DFT results

1. AuAlTeSe (P4mm): DFT-PBEsol formation energy per atom -0.23 eV atom⁻¹
2. Hf$_2$Pt$_2$S$_3$Se$_5$ (P3m1, #156): rev-vdW-DF2 formation energy per atom -0.96 eV atom⁻¹
3. SrLa$_2$FeO$_5$ (strontium lanthanum iron oxide) (I4/mcm, #140): PBE+U formation energy per atom -3.08 eV atom⁻¹
4. ZnHfN$_2$ (zinc hafnium nitride) (I4$_1$/amd, #141): DFT-r2SCAN formation energy per atom -1.19 eV atom⁻¹
5. UIrAl (P-62m): DFT (LDA) formation energy per atom -0.50 eV atom⁻¹
6. BaPdSi (barium palladium silicide) (P2$_1$3, #198): OFR2 (remark: doubtful: it includes the strain energy of another functional's geometry) formation energy per atom -0.78 eV atom⁻¹
7. Sr$_2$YO$_3$ (strontium yttrium oxide) (P$\bar{3}$m1, #164), P$\bar{3}$m1 chemical order, 17% hetero-pairs: DFT-HSE06 (remark: doubtful: it includes the strain energy of another functional's geometry) formation energy per atom -2.76 eV atom⁻¹
8. Cu$_5$AgNi$_2$ intermetallic (I4/mmm, #139): DFT-r2SCAN formation energy per atom 0.09 eV atom⁻¹
9. SiSnTaZr (P3m1, #156): OFR2 formation energy per atom -0.32 eV atom⁻¹
10. Co2Ir3NiAl6 (Pm): PET-OMat-S (machine-learned potential) formation energy per atom -0.77 eV atom⁻¹
11. MnFe2Ni (P4/mmm): vdW-DF-cx (remark: doubtful: it includes the strain energy of another functional's geometry) formation energy per atom -0.01 eV atom⁻¹
12. dibarium germanate (Ba$_2$GeO$_4$) (I4/mmm, #139): LAK (remark: doubtful: it includes the strain energy of another functional's geometry) formation energy per atom -2.59 eV atom⁻¹